r2SCAN meta-GGA run on Ti₄Fe₃RuAl₈ in P4̄3m finished: ΔEf = -0.38 eV atom⁻¹